First-principles data

Formula & Space group & Case & Method & Result \\
\hline
CuGaSiO4 & Cc & +3% biaxial strain in the (001) plane & r2SCAN meta-GGA & strain energy 10.71 meV/atom; direction-averaged in-plane stress σip (positive for tension) 4.821 GPa \\
2H-Si0.5Ge0.5 & - & under uniaxial strain of +2.4% in the [11-20] direction & GGA-PBEsol & strain energy 5.531 meV/atom; σ (uniaxial, tension positive) 3.368 GPa \\
Ni6GeSi & P4/mmm & -1% biaxial strain in the (001) plane & GGA-PBEsol & strain energy 2.198 meV/atom; direction-averaged in-plane stress σip (positive for tension) -3.418 GPa \\
MgZnO2 & P3m1 & +2% uniaxial strain along [0001], other dimensions held & GGA-PBE & strain energy 2.308 meV/atom; σ (uniaxial, tension positive) 2.950 GPa \\